DFT results

Within PET-MAD-S 1.6 (machine-learned potential), S at the Sb position (S_Sb) (next to 4 Al) in GaAl5P4Sb2 [P1, triclinic] (1 in 4) is found to have a substitution energy E_sub of -1.69 eV.
Within PBE0, ordered Rb0.5Na0.5HO [Pm, monoclinic] (under +1% of biaxial strain in the (001) plane (on the ordered crystal's own axes)) is found to have a computed max. energy gap near E_F of 4.860 eV and a computed energy of the lowest unoccupied state relative to the highest occupied state of 4.860 eV.
The (110) surface of rock-salt HfC [Fm-3m] (6.5 Å film) was studied in PBEsol, where its electron work function equals 3.32 eV. Experimentally, HfC (Fm-3m) has a work function of 3.4 eV.
A neutral Ni vacancy defect (Vac_Ni) in half-Heusler titanium nickel tin [F-43m, cubic] (24-atom cell, from the pure elements) was studied in LDA (remark: doubtful: it includes the strain energy of another functional's geometry), where its formation energy E_f equals 2.55 eV.
Within rev-vdW-DF2, a sheet of 2H-WTe2 [P63/mmc] (2 layers) is found to have a conduction band minimum below the vacuum level of 3.84 eV.
Si2CGe [R3m, rhombohedral] was studied in PET-MAD-S 1.6 (machine-learned potential), where its formation energy per atom equals 0.29 eV per atom.
D03 Fe3Co [Fm-3m] was studied in PBE, where its mass per unit volume equals 8.165 g/cm³, its mean nearest-neighbour distance equals 2.464 angstrom, its lattice parameter along the a axis equals 5.690 angstrom, its average distance between Fe and its 8 nearest neighbours equals 2.464 angstrom and its average distance between Co and its 8 nearest neighbours equals 2.464 angstrom.
Within HSE06@PBE, the (010) surface of NaBiS2 [Fdd2] (11.6 Å film) is found to have an E_vac − E_VBM of 5.14 eV.
Neutral antisite S on the Co sublattice (S_Co) in thiospinel ZnCo2S4 (28-atom cell) was studied in r2SCAN, where its M_tot per cell equals 1 μ_B and its highest spin moment of any atom equals 0.335 μ_B.
Within PBEsol, a neutral Te vacancy defect (Vac_Te) (next to 1 Cd and 3 Hg) in ordered Cd0.75Hg0.25Se0.5Te0.5 [P3m1, trigonal] (32-atom cell) is found to have a computed energy of the lowest unoccupied state relative to the highest occupied state of 0.056 eV.
The (11-20) surface of Pb3SSeTe [P3m1] (4.4 Å film) was studied in PBE, where its mean nearest-neighbour distance equals 2.826 angstrom, its separation of the film's two opposite outermost atomic planes equals 2.470 angstrom and its shortest interatomic contact equals 2.726 angstrom.
A neutral Pt interstitial in Pt [R-3m] (under +2.4% of biaxial strain in the (111) plane, 27-atom cell, from the pure elements) was studied in MEAM (force field), where its formation energy E_f equals 8.27 eV.
Within PBEsol, VNbO5 [C2/m] is found to have a formation energy per atom of -2.51 eV per atom.
Within PBE, the (110) surface of NbNO [I41md] (7.0 Å film) is found to have a conduction band minimum below the vacuum level of 4.48 eV.
Within r2SCAN, a (11-20) slab of tr3-calcium disilicide (9.5 Å film) is found to have an electron work function of 3.73 eV.
Na2PdH4 [I4/mmm] was studied in r2SCAN, where its average volume per atom equals 12.9 A^3/atom.
InGaSeTe [P3m1] was studied in LDA, where its elastic stiffness c33 equals 31.94 GPa and its elastic stiffness c44 equals 10.74 GPa.
Within r²SCAN+rVV10, PdCu3 [P4/mmm, tetragonal] (under -2% of biaxial strain in the (001) plane) is found to have an average DOS within approximately ±0.4 eV of the Fermi level of 0.307 states/eV per atom.
V3CN2 [P-3m1, trigonal] was studied in PBE, where its formation energy per atom equals -0.83 eV per atom.
Within AM05, Sb at the Te position (Sb_Te) (site 2 of 5) in In7Te10 [R32, rhombohedral] (1 in 20) (remark: doubtful: it includes the strain energy of another functional's geometry) is found to have a substitution energy E_sub of 0.73 eV.
Within HSE06@PBE, ordered InAl0.5Ga0.5O3 [R3, rhombohedral] is found to have a computed max. energy gap near E_F of 3.482 eV and a computed energy of the lowest unoccupied state relative to the highest occupied state of 3.482 eV.
A (110) slab of TiMoN [Imma, orthorhombic] (4.5 Å film) was studied in SevenNet-l3i5 (machine-learned potential), where its surface formation energy equals 2.19 J m-2.
Within MACE-MPA-0 (machine-learned potential), Si substituting for As in thortveitite-type Mg2As2O7 [C2/m] (1 in 6) is found to have a substitution energy E_sub of -3.67 eV.
The (11-20) surface of MoSi3C4 [P3m1] (4.7 Å film) was studied in WC (remark: doubtful: it includes the strain energy of another functional's geometry), where its surface formation energy equals 2.60 J m-2.